Calculated properties

* missing oxygen atom in amorphous In-Ga-Zn oxide with In, Ga and Zn in the atomic ratio 5:1:3, number of atoms: 168, sample index: 3, Fermi level: CBM, reference: ½O2: DD-PBE0 (remark: a learned potential made the glass; not checked against measurements) formation plus migration energy for long-range diffusion, from the lowest-energy site, charge state +2 3.67 eV
* O vacancy in low-density a-InGaZnO4 (density 4.75 g/cm³), number of atoms: 168, sample index: 5, Fermi level: CBM, reference: ½O2: HISS (remark: a learned potential made the glass; not checked against measurements; the highest saddle's energy is only estimated; corrected for the glass's own relaxation) formation plus migration energy for long-range diffusion, from the lowest-energy site, charge state +2 5.44 eV
* vacant O site in amorphous In–Zn oxide (In:Zn = 5:1), number of atoms: 174, sample index: 4, Fermi level: CBM, reference: ½O2: HSE06 (relaxed in HSE06) (remark: a learned potential made the glass; not checked against measurements; corrected for the glass's own relaxation) formation plus migration energy for long-range diffusion, from the lowest-energy site, charge state +2 2.32 eV
* H_i in a-In-Ga-Zn-O (In:Ga:Zn = 5:1:6), averaged over samples, Fermi level at EC, chemical potential from ½H2: HISS (remark: a learned potential made the glass; the activation energy is too high, to judge by measurements) formation plus migration energy for long-range diffusion, from the lowest-energy site, charge state +1 0.35 eV
* interstitial H in amorphous In-Ga-Zn oxide (In:Ga:Zn = 4:1:1), 174-atom sample no. 6, Fermi level at the conduction band minimum, against ½H2: HSE06 (relaxed in HSE06) (remark: a learned potential made the glass; the activation energy is too high, to judge by measurements) formation plus migration energy for long-range diffusion, from the lowest-energy site, charge state +1 -0.04 eV
* H interstitial in amorphous In-Zn-O (In:Zn = 1:5), number of atoms: 150, sample index: 3, Fermi level: CBM, reference: ½H2: DD-PBE0 (remark: a learned potential made the glass; the activation energy is too high, to judge by measurements) formation plus migration energy for long-range diffusion, from the lowest-energy site, charge state +1 0.44 eV
* vacant O site in amorphous In–Ga oxide (In:Ga = 2:1), number of atoms: 180, sample index: 8, Fermi level: CBM, reference: ½O2: r2SCAN (remark: a learned potential made the glass; not checked against measurements; the highest saddle's energy is only estimated) formation plus migration energy for long-range diffusion, from the lowest-energy site, charge state +2 2.21 eV
* an O vacancy in amorphous In-Ga oxide (In:Ga = 1:1), 180-atom sample no. 5, Fermi level at the conduction band minimum, against ½O2: DD-PBE0 (remark: a learned potential made the glass; not checked against measurements) formation plus migration energy for long-range diffusion, from the lowest-energy site, charge state +2 3.87 eV
* missing oxygen atom in the amorphous Ga2O3 network, number of atoms: 180, sample index: 5, Fermi level: CBM, reference: ½O2: r2SCAN (remark: a learned potential made the glass; not checked against measurements) formation plus migration energy for long-range diffusion, from the lowest-energy site, charge state +2 4.95 eV
* vacant O site in amorphous In–Ga oxide (In:Ga = 3:1), averaged over samples, Fermi level at EC, chemical potential from ½O2: DD-PBE0 (remark: a learned potential made the glass; not checked against measurements) formation plus migration energy for long-range diffusion, from the lowest-energy site, charge state +2 3.38 eV
* missing oxygen atom in amorphous In-Ga-Zn oxide with In, Ga and Zn in the atomic ratio 1:2:1, number of atoms: 171, sample index: 3, Fermi level: CBM, reference: ½O2: HSE06 (relaxed in HSE06) (remark: a learned potential made the glass; not checked against measurements; the highest saddle's energy is only estimated; corrected for the glass's own relaxation) formation plus migration energy for long-range diffusion, from the lowest-energy site, charge state +2 4.16 eV
* interstitial H in amorphous In-Ga-Zn oxide (In:Ga:Zn = 2:1:1), 171-atom sample no. 5, Fermi level at the conduction band minimum, against ½H2: HSE06 (relaxed in HSE06) (remark: a learned potential made the glass; the activation energy is too high, to judge by measurements) formation plus migration energy for long-range diffusion, from the lowest-energy site, charge state +1 0.25 eV
* H interstitial in amorphous Ga-Zn-O (Ga:Zn = 1:1), number of atoms: 162, sample index: 6, Fermi level: CBM, reference: ½H2: HSE06 (relaxed in HSE06) (remark: a learned potential made the glass; the activation energy is too high, to judge by measurements) formation plus migration energy for long-range diffusion, from the lowest-energy site, charge state +1 0.94 eV
* missing oxygen atom in amorphous In-Ga-Zn oxide with In, Ga and Zn in the atomic ratio 2:3:1, number of atoms: 174, sample index: 4, Fermi level: CBM, reference: ½O2: HSE06 (relaxed in HSE06) (remark: a learned potential made the glass; not checked against measurements; corrected for the glass's own relaxation) formation plus migration energy for long-range diffusion, from the lowest-energy site, charge state +2 3.66 eV
* missing oxygen atom in amorphous In-Ga-Zn oxide with In, Ga and Zn in the atomic ratio 3:2:1, number of atoms: 174, sample index: 6, Fermi level: CBM, reference: ½O2: HISS (remark: a learned potential made the glass; not checked against measurements; the highest saddle's energy is only estimated) formation plus migration energy for long-range diffusion, from the lowest-energy site, charge state +2 4.41 eV
* H_i in a-In-Ga-Zn-O (In:Ga:Zn = 1:1:2), number of atoms: 162, sample index: 2, Fermi level: CBM, reference: ½H2: DD-PBE0 (remark: a learned potential made the glass; the activation energy is too high, to judge by measurements) formation plus migration energy for long-range diffusion, from the lowest-energy site, charge state +1 0.81 eV